First-principles data

an O vacancy near the interface of orthorhombic HfO2(100) on amorphous Al2O3, 0.1 Å into the amorphous Al2O3 from interface 2, at a site bonded to 2 Al + 2 Hf / r²SCAN (remark: one site in one model; a lower structure may be missing; the same calculation in HSE06 missed its lab check) / transition level above valence band of orthorhombic HfO2 (+2/0): 3.48 eV
an O vacancy near the interface of orthorhombic HfO2(100) on amorphous SiO2, 0.7 Å into the orthorhombic HfO2 from interface 1 / TASK (remark: one site in one model; a metastable level in HSE06; the defect moves or rebonds away from this site; the same calculation in HSE06 missed its lab check) / transition level above valence band of orthorhombic HfO2 (+2/+1): 5.62 eV